## rocksalt PbS, point defect Mg(Pb), 1 out of 16
BLYP results
remark: doubtful: it includes the strain energy of another functional's geometry
substitution energy: -1.26 eV

## Sb4AsTe7 (space group P-3m1, no. 164), point defect Cl(Te) (site 4 of 4), x_Cl = 3.57%
r2SCAN+D3(BJ) results
lattice constant a: 4.329 Å
lattice constant c: 23.21 Å
mean distance from the doped site to its 6 nearest neighbours: 3.092 Å
change in volume per atom: 0.095 %

## Ca2HfO4 (space group Pbam, no. 55)
r2SCAN results
bulk modulus: 138 GPa

## K2ZnF4 (space group I4/mmm), (001) surface, 13.0 Å film
HSE06 results
ionization energy: 6.99 eV

## Ni2SnSb (space group P-6m2, no. 187), (11-20) face, 7.8 Å thin film
vdW-DF results
density of states within about 0.2 eV of the Fermi level: 0.760 states/eV per atom

## YGe3 (space group Cmcm), (110) surface, 7.8 Å film
PBEsol results
density of states within about 0.2 eV of the Fermi level: 0.555 states/eV per atom

## HgCr2O4 (space group I4_1/amd, no. 141), neutral point defect V(Hg), pure-element reservoirs, 28-atom supercell
BEEF-vdW results
remark: doubtful: it includes the strain energy of another functional's geometry
defect formation energy: 0.18 eV

## Zn6S2TeSe3 (space group P1, no. 1)
HSE06 results
density: 4.959 g/cm³
mean distance to the nearest neighbour: 2.408 Å
lattice constant a: 6.948 Å
lattice constant b: 6.960 Å
lattice constant c: 6.960 Å
mean distance from Se to its 4 nearest neighbours: 2.475 Å